With HSE06 on r2SCAN geometries, we obtain for an In atom (bonded to 5 O; 2.57 Å from the defect) at interstitial H (charge -1; as H on metal; nearest metals In at 1.7 Å, Ga at 2.4 Å, In at 2.6 Å, In at 3.1 Å and In at 3.2 Å) in am-InGaZnO4 (remark: such values missed their lab check, which had only other elements; a learned potential made the glass; usually not the lowest form at this charge) a nuclear quadrupole interaction constant C_Q(¹¹⁵In) of -222 MHz.